First-principles data

TaVP2O10 (P4mm), pressure: 2 GPa by PET-OMat-S (machine-learned potential) -> volume 11.8 Å³/atom
NbCo6Ti5 (Cmmm) by GGA-PBEsol -> net moment 0.43 μB/atom
HfNbMoS6 (R3) by rVV10 (remark: not the ground state) -> density of states within about 0.2 eV of the Fermi level 0.562 states/eV per atom, spin polarisation near the Fermi level 5.43 %, largest spin moment on one atom 1.056 μB
SnClI (Pnma), +0.5% uniaxial strain along [010] by r2SCAN+rVV10 -> energy relative to the unstrained cell 0.041 meV/atom, uniaxial stress, positive in tension 0.111 GPa
CuV3O8 (C2/m), biaxially strained by +1% in the (010) plane by LDA (remark: doubtful: the result may have an error that comes from the set-up or the analysis) -> net moment 0.00 μB/atom
Bi2GeO5 (Cmc21), biaxially strained by -1% in the (100) plane by PET-OMAD-S (machine-learned potential) -> energy relative to the unstrained cell 0.838 meV/atom, mean in-plane stress, positive in tension -0.995 GPa
WMo2VSe8 (P3m1) by HSE06+D3(BJ) -> volume 18.8 Å³/atom
Ag12Sn2BiAs (I4/mmm) by r²SCAN -> volume 18.9 Å³/atom
ZrAg3 (Pm-3m) by r2SCAN+SOC -> density of states within about 0.2 eV of the Fermi level 1.342 states/eV per atom
Pb2CdBr6 (P-31m) by DSH -> computed smallest direct gap 4.373 eV
Ru3Ni3Ge2Si2 (Cm), biaxially strained by -1% in the (010) plane by SevenNet-l3i5 (machine-learned potential) -> volume 14.2 Å³/atom
Pt6GaGe (I-42m), +1.6% biaxial strain in the (001) plane, other dimensions held by HSE -> computed band gap 0.00 eV
Nb3Ir (Pm-3n) by MACE-MPA-0 (machine-learned potential) -> shear modulus (Hill average) 87.89 GPa, Young's modulus (Hill average) 230.3 GPa, elastic constant C11 349.7 GPa, elastic constant C12 128.9 GPa, elastic constant C44 75.43 GPa, Poisson's ratio (Hill average) 0.310
Hf5MoIr4 (P4/mmm) by SevenNet-l3i5 (machine-learned potential) -> volume 18.0 Å³/atom
LaAlSe3 (R-3c) by GGA-PBEsol -> hole mass (harmonic mean over directions) 0.302 m_e
Mn4Pt2ZnCu (C222) by SevenNet-l3i5 (machine-learned potential) -> energy of formation -0.15 eV/atom